Task: estimate the LAK on r2SCAN geometries result for an O atom (bonded to 1 In and 2 Ga; 2.70 Å from the defect) at an O vacancy (charge 0; the missing O was bonded to 2 Ga and 1 Zn; nearest metals Zn at 1.3 Å, Ga at 1.6 Å, Ga at 1.7 Å, Ga at 3.5 Å and In at 3.8 Å) in amorphous InGaZnO4 of low density (4.75 g/cm³) (remark: such values missed their lab check; a learned potential made the glass).
Answer: ¹⁷O C_Q 4.60 MHz